{"compound": "theta-Al2O3", "space_group": "C2/m", "system": "Ga on Al's site next to Mg on Al's site, charge 0, spin 1/2, on the Al site with 4 O at a mean 1.77 Å and the Al site with 6 O at a mean 1.93 Å, about C1 symmetry, nucleus: O with 2 Al at 1.82 to 1.97 Å and 1 Mg at 2.13 Å, with the most spin", "method": "PBEsol on HSE06 geometries", "remark": "HSE06, which gave the structure, may spread the hole too far", "isotropic hyperfine interaction with the oxygen-17 nucleus [MHz]": -18.3, "axial component of the ¹⁷O hyperfine tensor, (A∥ − A_iso)/2 [MHz]": -64.9, "¹⁷O quadrupole coupling constant [MHz]": -6.10, "Voronoi spin population of the atom [electrons]": 0.438}
{"compound": "ordered Hf0.5Zr0.5O2", "space_group": "Pc", "system": "Ta_Hf defect, polar orthorhombic phase, Hf and Zr in alternate (001) planes, charge -2, spin 1/2, about C1 symmetry, nucleus: O with 2 Zr at 2.03 to 2.12 Å and 1 Ta at 2.06 Å, 2.06 Å from the atom with the most spin", "method": "DD-PBE0 on HSE06 geometries", "remark": "this charge is never the stable one", "isotropic hyperfine interaction with the oxygen-17 nucleus [MHz]": -1.75, "axial component of the ¹⁷O hyperfine tensor, (A∥ − A_iso)/2 [MHz]": -5.09, "¹⁷O quadrupole coupling constant [MHz]": 2.42, "Voronoi spin population of the atom [electrons]": 0.051}
{"compound": "β-gallium oxide", "system": "Ag_Ga defect, charge -1, spin 1/2, on the Ga site with 6 O at a mean 2.00 Å, about C1 symmetry, nucleus: O with 3 Ga at 1.85 to 2.04 Å and 1 Ag at 2.25 Å, 2.25 Å from the atom with the most spin", "method": "HSE06 hybrid DFT", "isotropic hyperfine interaction with the oxygen-17 nucleus [MHz]": -38.2, "axial component of the ¹⁷O hyperfine tensor, (A∥ − A_iso)/2 [MHz]": -13.5, "¹⁷O quadrupole coupling constant [MHz]": -2.80, "asymmetry parameter η": 0.68, "Voronoi spin population of the atom [electrons]": 0.076, "net s-electron spin within the atom's projector augmented-wave sphere [electrons]": 0.005}
{"compound": "monoclinic zirconia", "space_group": "P2_1/c", "system": "V_O-Ga_Zr, charge 0, spin 1/2, on the O site with 3 Zr at a mean 2.09 Å, about C1 symmetry, nucleus: O with 1 Ga at 1.91 Å and 2 Zr at 2.04 to 2.16 Å, 4.04 Å from the atom with the most spin", "method": "HSE06 hybrid DFT", "remark": "this charge is never the stable one", "isotropic hyperfine interaction with the oxygen-17 nucleus [MHz]": -19.2, "axial component of the ¹⁷O hyperfine tensor, (A∥ − A_iso)/2 [MHz]": -2.37, "¹⁷O quadrupole coupling constant [MHz]": -2.72, "asymmetry parameter η": 0.21, "Voronoi spin population of the atom [electrons]": 0.030, "net s-electron spin within the atom's projector augmented-wave sphere [electrons]": 0.002}
{"compound": "monoclinic HfO2", "space_group": "P21/c", "system": "N on O's site next to Ta on Hf's site, charge +1, spin 1/2, on the O site with 3 Hf at a mean 2.08 Å, about C1 symmetry, nucleus: O with 3 Hf at 2.03 to 2.16 Å, 2.8 Å from the atom with the most spin", "method": "DD-PBE0 on HSE06 geometries", "remark": "this charge is never the stable one", "isotropic hyperfine interaction with the oxygen-17 nucleus [MHz]": -9.37, "axial component of the ¹⁷O hyperfine tensor, (A∥ − A_iso)/2 [MHz]": -4.94, "¹⁷O quadrupole coupling constant [MHz]": 0.87, "Voronoi spin population of the atom [electrons]": 0.029}
{"compound": "magnesium oxide (MgO)", "space_group": "Fm-3m", "system": "Li_Mg-B_Mg, charge +1, spin 1/2, about Cs symmetry, nucleus: O with 6 Mg at 2.08 to 2.14 Å, 2.89 Å from the atom with the most spin, mean of 2 alike", "method": "HSE06 hybrid DFT", "remark": "HSE06, which gave the structure, may spread the hole too far", "isotropic hyperfine interaction with the oxygen-17 nucleus [MHz]": -2.84, "axial component of the ¹⁷O hyperfine tensor, (A∥ − A_iso)/2 [MHz]": -6.46, "¹⁷O quadrupole coupling constant [MHz]": -0.78, "asymmetry parameter η": 0.55, "Voronoi spin population of the atom [electrons]": 0.036, "net s-electron spin within the atom's projector augmented-wave sphere [electrons]": 0.001}
{"compound": "HfSiO4", "space_group": "I41/amd", "system": "Cu on Hf's site, charge +1, spin 2, about C1 symmetry, nucleus: O with 1 Si at 1.62 Å, 1 Cu at 2.06 Å and 1 Hf at 2.17 Å, 2.06 Å from the atom with the most spin", "method": "HSE06 hybrid DFT", "remark": "a lower, rearranged state exists", "isotropic hyperfine interaction with the oxygen-17 nucleus [MHz]": -12.6, "axial component of the ¹⁷O hyperfine tensor, (A∥ − A_iso)/2 [MHz]": -7.53, "¹⁷O quadrupole coupling constant [MHz]": 5.05, "asymmetry parameter η": 0.31, "Voronoi spin population of the atom [electrons]": 0.170, "net s-electron spin within the atom's projector augmented-wave sphere [electrons]": 0.007}
{"compound": "rutile (titanium dioxide)", "system": "V_O-Mg_Ti, charge +1, spin 1/2, about C1 symmetry, nucleus: O with 2 Ti at 1.99 to 2.24 Å and 1 Mg at 2.00 Å, with the most spin", "method": "DD-PBE0 on HSE06 geometries", "remark": "this charge is never the stable one", "isotropic hyperfine interaction with the oxygen-17 nucleus [MHz]": -40.2, "axial component of the ¹⁷O hyperfine tensor, (A∥ − A_iso)/2 [MHz]": -120, "¹⁷O quadrupole coupling constant [MHz]": -12.5, "Voronoi spin population of the atom [electrons]": 0.797}
{"compound": "cubic yttrium oxide", "system": "Ge_Y-Ca_Y, charge +1, spin 1/2, on the Y site with 6 O at a mean 2.28 Å and the Y site with 6 O at a mean 2.28 Å, about C1 symmetry, nucleus: O with 2 Y at 2.23 to 2.29 Å and 1 Ca at 2.38 Å, with the most spin", "method": "PBEsol on HSE06 geometries", "isotropic hyperfine interaction with the oxygen-17 nucleus [MHz]": -22.2, "axial component of the ¹⁷O hyperfine tensor, (A∥ − A_iso)/2 [MHz]": -92.5, "¹⁷O quadrupole coupling constant [MHz]": -10.9, "Voronoi spin population of the atom [electrons]": 0.639}
{"compound": "alpha-quartz silica", "space_group": "P3_221", "system": "O_i-Hf_Si, charge +2, spin 1, about C1 symmetry, nucleus: O with 2 Si at 1.57 to 1.64 Å, 3.14 Å from the atom with the most spin", "method": "r²SCAN on HSE06 geometries", "remark": "in a test radical the isotropic part was over 25% off the all-electron value", "isotropic hyperfine interaction with the oxygen-17 nucleus [MHz]": -3.18, "axial component of the ¹⁷O hyperfine tensor, (A∥ − A_iso)/2 [MHz]": -1.17}
{"compound": "wurtzite zinc oxide", "system": "Rh_Zn defect, charge +2, spin 1/2, about Cs symmetry, nucleus: O with 4 Zn at 1.94 to 1.98 Å, 4.95 Å from the atom with the most spin, mean of 2 alike", "method": "r²SCAN on HSE06 geometries", "remark": "in a test radical the isotropic part was over 25% off the all-electron value", "isotropic hyperfine interaction with the oxygen-17 nucleus [MHz]": -4.20, "axial component of the ¹⁷O hyperfine tensor, (A∥ − A_iso)/2 [MHz]": -1.74}